tetragonal SrTiO3 (I4/mcm), Pd on Ti's site, charge -2, spin 1, about Ci symmetry, nucleus: Ti with 6 O at 1.80 to 2.02 Å, 3.89 Å from the atom with the most spin, mean of 2 alike by DD-PBE0 on HSE06 geometries (remark: not checked against measurements; some of the distortion may be the host's own) -> ⁴⁷Ti quadrupolar coupling constant -27.8 MHz
bixbyite In₂O₃ (No. 206), N-Ti pair (N_O–Ti_In), charge +3, spin 1/2, on the In site with 6 O at a mean 2.19 Å, about C1 symmetry, nucleus: Ti with 5 O at 1.94 to 2.00 Å and 1 N at 1.97 Å, part of the defect, 1.97 Å from the atom with the most spin by HSE06 (remark: not checked against measurements) -> ⁴⁷Ti quadrupolar coupling constant 45.4 MHz, quadrupole asymmetry parameter 0.76
baddeleyite-type HfO₂, Ca-Ti pair (Ca_Hf–Ti_Hf), charge -1, spin 1/2, about C1 symmetry, nucleus: Ti with 6 O at 1.84 to 2.16 Å, part of the defect, 2.78 Å from the atom with the most spin by r²SCAN on HSE06 geometries (remark: not checked against measurements; this charge is never the stable one) -> ⁴⁷Ti quadrupolar coupling constant -20.7 MHz
HfZrO₄ (No. 7), Ga-Ti pair (Ga_Hf–Ti_Hf), polar orthorhombic phase, Hf and Zr in alternate (001) planes, charge 0, spin 1/2, about C1 symmetry, nucleus: Ti with 7 O at 1.85 to 2.38 Å, part of the defect, 1.85 Å from the atom with the most spin by HSE06 (remark: not checked against measurements; a lower, rearranged state exists; the sign means little, as η is near 1) -> ⁴⁷Ti quadrupolar coupling constant -41.3 MHz, quadrupole asymmetry parameter 0.98
MgO (No. 225), Al-Ti pair (Al_Mg–Ti_Mg), charge 0, spin 3/2, about C2v symmetry, nucleus: Ti with 6 O at 2.23 to 2.24 Å, part of the defect and with the most spin by PBEsol on HSE06 geometries (remark: not checked against measurements; not a gapped ground state in this method; the sign means little, as η is near 1) -> ⁴⁷Ti quadrupolar coupling constant -10.0 MHz